Computed values

* ScZr4Mg [Cmmm]: WC computed E_gap 0.00 eV
* LuLaO3 [P-6m2, no. 187]: PET-MAD-S 1.6 (machine-learned potential) volume per atom 19.8 Å³ per atom
* PdPtSe4 [C2/m, no. 12], +1.5% equibiaxial strain in (100): rVV10 (remark: without LO-TO splitting) top zone-centre optical mode 205 1/cm
* GaZnSc2 [Fm-3m, no. 225]: PBEsol e-ph coupling constant 0.186, electron mean free path λ (300 K) 7.055 nm
* Al4GeHfO10 [Amm2, no. 38]: PBEsol0+SOC computed E_gap 6.77 eV
* LaGaOSeS [P21/m]: HSE06 effective mass of electrons 0.55 m_0
* TiSi3O8 [C2/m, no. 12]: r²SCAN Debye temperature from elastic constants 1070 K
* hexagonal antiperovskite Ba3NSb: vdW-DF-cx computed E_gap 0.84 eV